Calculated properties

NbAs (space group I4<sub>1</sub>md, tetragonal), unsupported 0.69-nm-thick nanosheet with (100) faces, made, 4 atomic layers, with 2.4 F atoms/nm² adsorbed in an ordered layer on the top face, 300 K, current along [001] by RPBE on rescaled r2SCAN geometries (remark: not checked against measurements; a slightly lower magnetic state may exist) => ballistic conductance per unit width for a Fermi level shift of -0.2 eV 0.857 G₀/nm, ballistic conductance per unit width for a Fermi level shift of -0.1 eV 1.48 G₀/nm, ballistic conductance per unit width for a Fermi level shift of +0.1 eV 1.77 G₀/nm, ballistic conductance per unit width for a Fermi level shift of +0.2 eV 1.65 G₀/nm
CuAl<sub>2</sub> (space group I4/mcm, tetragonal), unsupported 1.12-nm-thick nanosheet with (101) faces, made, 18 atomic layers, both faces Al-terminated and cut 0.34 Å above the next Cu layer, with 4.3 N atoms/nm² adsorbed in an ordered layer on the top face, 300 K, current along [1-1-1] by r²SCAN (remark: not checked against measurements; partly reconstructed from the ideal cut) => ballistic conductance per unit width for a Fermi level shift of -0.2 eV 6.15 G₀/nm, ballistic conductance per unit width for a Fermi level shift of -0.1 eV 5.67 G₀/nm, ballistic conductance per unit width for a Fermi level shift of +0.1 eV 5.66 G₀/nm, ballistic conductance per unit width for a Fermi level shift of +0.2 eV 5.79 G₀/nm
IrSi (space group Pnma, orthorhombic), unsupported 1.26-nm-thick nanosheet with (001) faces, made, 16 atomic layers, both faces Si-terminated and cut 0.89 Å above the next Ir layer, 300 K, current along [010] by PBEsol on rescaled r2SCAN geometries (remark: not checked against measurements) => ballistic conductance per unit width for a Fermi level shift of -0.2 eV 10.2 G₀/nm, ballistic conductance per unit width for a Fermi level shift of -0.1 eV 10.3 G₀/nm, ballistic conductance per unit width for a Fermi level shift of +0.1 eV 12.1 G₀/nm, ballistic conductance per unit width for a Fermi level shift of +0.2 eV 11.7 G₀/nm
Co (space group P63/mmc), free-standing 0.79 nm thick (0001) film, 4 atomic layers, with 9.6 F atoms/nm² adsorbed in an ordered layer on the top face, 300 K, current along [11-20] by r2SCAN on rescaled PBEsol geometries (remark: not checked against measurements; a lower magnetic state may have been missed) => ballistic conductance per unit width 8.18 G₀/nm, ballistic conductance per unit area 0.792 ×10¹⁵ S/m², Sharvin conductance per unit area relative to the bulk value 0.747, bulk-normalized conductivity (CRTA, same τ as bulk) 0.697, G↑/(G↑ + G↓) in the ballistic limit (↑ = majority spin) 50 %, ballistic conductance ratio G/G<sub>clean</sub> (same crystallographic direction) 0.763
Ta2Si (space group I4/mcm), free-standing 0.73 nm thick (110) film, 7 atomic layers, both faces Ta-terminated and cut 0.75 Å above the next Si layer, 300 K, current along [1-1-1] by PBEsol on rescaled r2SCAN geometries (remark: not checked against measurements) => ballistic conductance per unit width 5.29 G₀/nm, ballistic conductance per unit area 0.566 ×10¹⁵ S/m², Sharvin conductance per unit area relative to the bulk value 1.28, bulk-normalized conductivity (CRTA, same τ as bulk) 1.36
Cu (space group Fm-3m, cubic), unsupported 1.14-nm-thick nanosheet with (110) faces, made, 9 atomic layers, with 5.5 Cl atoms/nm² adsorbed in an ordered layer on the top face, 300 K, current along [1-10] by PBEsol on rescaled r2SCAN geometries (remark: not checked against measurements) => ballistic conductance per unit width for a Fermi level shift of -0.2 eV 11.5 G₀/nm, ballistic conductance per unit width for a Fermi level shift of -0.1 eV 12.6 G₀/nm, ballistic conductance per unit width for a Fermi level shift of +0.1 eV 12.7 G₀/nm, ballistic conductance per unit width for a Fermi level shift of +0.2 eV 11.6 G₀/nm
Ta<sub>2</sub>N (space group P-3m1, trigonal), unsupported 0.71-nm-thick nanosheet with (10-10) faces, made, 8 atomic layers, both faces Ta-terminated and cut 0.89 Å above the next Ta layer, 300 K, current along [0001] by PBEsol + non-self-consistent spin-orbit coupling on rescaled r2SCAN geometries (remark: not checked against measurements; functionals differ widely on its moments) => ballistic conductance per unit width 6.00 G₀/nm, ballistic conductance per unit area 0.657 ×10¹⁵ S/m², Sharvin conductance per unit area relative to the bulk value 0.765, bulk-normalized conductivity (CRTA, same τ as bulk) 0.333
TaC (space group Fm-3m, cubic), unsupported 1.12-nm-thick nanosheet with (100) faces, made, 5 atomic layers, 300 K, current along [011] by RPBE on rescaled r2SCAN geometries (remark: not checked against measurements) => ballistic conductance per unit width 14.8 G₀/nm, ballistic conductance per unit area 1.02 ×10¹⁵ S/m², Sharvin conductance per unit area relative to the bulk value 0.966, bulk-normalized conductivity (CRTA, same τ as bulk) 0.834
TiAl (space group P4/mmm, tetragonal), unsupported 1.27-nm-thick nanosheet with (110) faces, made, indices of the four-atom cell, 9 atomic layers, both faces Al-terminated, 300 K, current along [1-10] by RPBE on rescaled r2SCAN geometries (remark: not checked against measurements; a lower magnetic state may have been missed) => ballistic conductance per unit width for a Fermi level shift of -0.2 eV 12.3 G₀/nm, ballistic conductance per unit width for a Fermi level shift of -0.1 eV 11.1 G₀/nm, ballistic conductance per unit width for a Fermi level shift of +0.1 eV 11.2 G₀/nm, ballistic conductance per unit width for a Fermi level shift of +0.2 eV 11.5 G₀/nm
TaSi2 (space group P6222), free-standing 1.31 nm thick (0001) film, 6 atomic layers, 300 K, current along [10-10] by PBEsol + non-self-consistent spin-orbit coupling on rescaled r2SCAN geometries (remark: not checked against measurements) => ballistic conductance per unit width for a Fermi level shift of -0.2 eV 8.08 G₀/nm, ballistic conductance per unit width for a Fermi level shift of -0.1 eV 8.13 G₀/nm, ballistic conductance per unit width for a Fermi level shift of +0.1 eV 8.66 G₀/nm, ballistic conductance per unit width for a Fermi level shift of +0.2 eV 7.91 G₀/nm
Ir (space group Fm-3m, cubic), unsupported 5.12-nm-thick nanosheet with (111) faces, made, 23 atomic layers, 300 K, current along [10-1] by RPBE on rescaled r2SCAN geometries (remark: not checked against measurements) => ballistic conductance per unit width for a Fermi level shift of -0.2 eV 115 G₀/nm, ballistic conductance per unit width for a Fermi level shift of -0.1 eV 113 G₀/nm, ballistic conductance per unit width for a Fermi level shift of +0.1 eV 112 G₀/nm, ballistic conductance per unit width for a Fermi level shift of +0.2 eV 113 G₀/nm
NiSi<sub>2</sub> (space group Fm-3m, cubic), unsupported 0.62-nm-thick nanosheet with (111) faces, made, 6 atomic layers, both faces Si-terminated and cut 0.78 Å above the next Ni layer, 300 K, current along [1-21] by r²SCAN (remark: not checked against measurements; magnetic here, unlike the bulk, perhaps spuriously; another spin state competes) => ballistic conductance per unit width 4.47 G₀/nm, ballistic conductance per unit area 0.557 ×10¹⁵ S/m², Sharvin conductance per unit area relative to the bulk value 0.975, G↑/(G↑ + G↓) in the ballistic limit (↑ = majority spin) 65 %